DFT results

r2SCAN+rVV10 run on NiSeO4 in Cmcm, No. 63 finished: calculated energy gap = 2.6 eV
r²SCAN run on Lu2BN2 in Cmcm, No. 63 finished: ρ_calc = 10.88 g/cm3, energy above the convex hull of competing phases = 24 meV atom⁻¹, E_coh = 6.58 eV/atom, DOS(EF) = 0.12 per eV per atom
r2SCAN+rVV10 run on YGa in Cmcm, No. 63 finished: bandwidth of hyperbolic dispersion = 0.00 eV, chroma C* = 7, L* = 72, color coordinate a* = 0.00, b* = 7, minimum plasma energy over polarizations = 2.63 eV
r2SCAN+rVV10 run on MgRuGe in I4mm, No. 107 finished: ρ_calc = 7.29 g/cm3, energy above the convex hull of competing phases = 30 meV atom⁻¹, E_coh = 4.52 eV/atom, DOS(EF) = 0.10 per eV per atom